Simulation summary

According to the relaxation of a second structure type (r2SCAN+rVV10), wurtzite magnesium telluride (type: NiAs) has a change of volume to the NiAs-type form of -22.2 % and a theoretical change of the functional's gap to the NiAs-type form of -1.78 eV.